{"formula": "MnFeCoPd", "sg": "I-4m2", "xc": "DFT (PBEsol)", "remark": "not the ground state", "magnetization M [μ_B/atom]": 1.18}